| formula | space group | case | method | remark | result |
|---|---|---|---|---|---|
| bare W(110) | - | reaction [C4H3N]H* + HfCl4 → [C4H3N]HfCl3* + HCl at a full inhibitor layer of pyrrole (bound by pyrrole → C4H4N* + ½ H2; 4.7 per nm²), 1.48 nm² cell, gas at 10 Pa | transition-state theory on optB88-vdW//r²SCAN+rVV10 | not checked against measurements; with estimated vibrations | Arrhenius activation energy of the reaction from the adsorbed state (250 °C) 1.40 eV; log10 of the rate constant of the reaction from the adsorbed state in s⁻¹ (250 °C) -2.2; log10 of the reaction probability per collision (250 °C) -12.5 |
| Si(001)(2×1)-H | - | band of the bend of GeH bonded to Ge and two Si (4 modes per cell) at the reacting site before the step BH3(g) + H* → BH2* + H2(g) (at a surface Ge atom next to Ge), 2.4 nm² cell | r²SCAN+rVV10 | - | harmonic wavenumber of the band's lowest mode 541 cm-1; harmonic wavenumber of the band's highest mode 573 cm-1 |
| gaseous PCl2(OiPr) | - | name: dichloro(isopropoxy)phosphine | ωB97M-V//ωB97X-D3(BJ) | - | change in the cation's energy on relaxing from the neutral's geometry -0.90 eV |
| wurtzite Al0.75Sc0.25N with Ca on 4.17% of the cation sites and Hf on 4.17% of the cation sites | - | stress-free, one quasi-random Al32Sc12Hf2Ca2N48 cell, single domain | HSE06 | not checked against measurements | elastic constant C11 302 GPa; elastic constant C12 146 GPa; elastic constant C13 129 GPa; elastic constant C33 225 GPa; elastic constant C44 99 GPa |
| α-quartz SiO2 | #154 | migration of the P interstitial, path: the lowest for long-range travel along one line, charge -1 | PBEsol | not checked against measurements | migration barrier 1.16 eV |
| the reaction 21/10 [AlCl3]2(g) + TiI4(g) + 7/2 H2(g) → TiAl(s) + 14/5 AlCl2I(g) + 2/5 AlI3(g) + 7 HCl(g) | - | - | r²SCAN+rVV10//rev-vdW-DF2 | this method missed its lab check, putting depositions too far uphill | electronic reaction energy 10.40 eV; reaction free energy with each gas at 1 bar (200 °C) 7.52 eV; reaction free energy with each gas at 1 bar (300 °C) 6.94 eV; reaction free energy with each gas at 1 bar (400 °C) 6.37 eV |
| an SnS-type monolayer of SnS | - | at -4% biaxial strain, uniform polarization reversal at fixed lattice | r2SCAN | not checked against measurements | switching barrier 83.56 meV per 4-atom cell |
| isolated Ru adatom on Co(0001) under 1.5% biaxial compressive strain | - | - | RPBE | - | distance to the nearest Co atom (at its lowest site) 2.36 Å; height above the clean surface's outermost atom (at its lowest site) 1.86 Å; Bader charge (at its lowest site) -0.09 e; magnitude of its Hirshfeld spin moment (at its lowest site) 2.08 μB; energy in the hcp hollow less that in the fcc hollow -0.067 eV |
| elementary step SiHCl2* + * → SiCl2* + H* on C54-TiSi2(111) with Si termination | - | - | rev-vdW-DF2 | this method missed its lab check | activation barrier from the adsorbed reactant 0.32 eV |
| alpha-GaN | - | N–N defect pair (N_i–N_i), charge +2, Cs symmetry, local vibrational mode: the 6th highest of 8 found about its light atoms, mostly of atoms other than the defect's N and N, in a phonon gap | r2SCAN | its lab check passed, but had no case like this; the defect has a further local mode, which wasn't calculated | harmonic wavenumber 492 cm-1; harmonic wavenumber (¹⁵N in place of ¹⁴N at both of the defect's N) 490 cm-1 |
| a-In–Ga–Zn–O with cation ratio In:Ga:Zn = 3:1:2 | - | O atom (neighbours Ga at 1.82 Å (which has 4 O), Ga at 1.84 Å (4 O), In at 2.27 Å (6 O)), defect-free, quenched sample 4, 1 eV broadening, energy scale calibrated to ZnO's measured peak | r²SCAN with a full core hole | not checked against measurements; a learned potential made the glass | peak cross-section of the O K-edge absorption (1st of 2 peaks) 1.35 Mb; peak cross-section of the O K-edge absorption (2nd of 2 peaks) 0.49 Mb |
| CHOH* → CH* + OH* on Si/Ti-terminated Ti5Si3(0001) | - | - | harmonic transition-state theory on RPBE//rev-vdW-DF2 | the program warned about an electronic state; its magnetic state may differ from rev-vdW-DF2's | log10 of the backward rate constant in s⁻¹ (300 °C, per site at unit coverages) -7.6 |
| a regular Si-O bond near the interface of SiO2 on Si(001) | - | 0.7 Å into the amorphous SiO2 from interface 1, total charge 0, reaction: among the atoms of Si-O + H2, a step that breaks H-H and forms Si-H and O-H | HISS + transition-state theory with a kT/h prefactor | one path at one site in one model; a more direct path may be much lower; not checked against measurements | log10 of the zero-point-corrected forward rate per second (at 125 °C) -18.0; log10 of the zero-point-corrected forward rate per second (at 400 °C) -5.1; log10 of the zero-point-corrected reverse rate per second (at 125 °C) 6.2; log10 of the zero-point-corrected reverse rate per second (at 400 °C) 9.2 |
| amorphous Si3N4 with 4.3 NH2 and 4.3 NH per nm² | - | reaction N-H* + HfCl4 → N-HfCl3* + HCl at a full inhibitor layer of dichlorodimethylsilane (bound by SiMe2Cl2 + H* → SiC2H6Cl* + HCl; 2.6 per nm²), less one molecule per cell,, 1.16 nm² cell | r²SCAN+rVV10 | not checked against measurements; its edge-sharing tetrahedra may be unusually reactive; one patch of a glass that a learned potential made; the slab has a lower form | reaction energy (from the separated reactants to the separated products) -0.07 eV |
| the gas-phase dissociation Ir(NH2)3⁺ → Ir(NH2)2⁺ + NH2 | - | - | ωB97M-V//ωB97X-D3(BJ) | not checked against measurements; a ground state's spin is unsure | dissociation energy at 0 K 3.69 eV |
| gaseous GeCl⁻ | - | triplet, anion of: chlorogermylidyne radical | B2GP-PLYP-D3(BJ)//ωB97X-D3(BJ) | the singlet is spin-contaminated, so the true gap is probably about twice this | electronic energy of the singlet relative to the triplet 0.24 eV |